| formula | space group | system | theory | remark | net spin moment of the cell [μB] | largest spin moment on one atom [μB] |
|---|---|---|---|---|---|---|
| CuC4N2H4Cl2 | - | point defect Zn_Cu in a sheet, 1 in 4 | DFT (PBEsol) | doubtful: two programs disagree under PBEsol | 3 | 0.537 |
| BeCu2Cl4 | I-42m | point defect Cu_i⁰, 35-atom cell | optB86b-vdW | - | 0.954 | 0.150 |
| Ca2MnBr6 | P-31m | neutral Br vacancy, 27-atom cell | r2SCAN+rVV10 | - | 14 | 4.619 |
| Rb4CuSi2O7 | P-1 | neutral Rb interstitial, 28-atom cell | r2SCAN meta-GGA | - | 1 | 0.613 |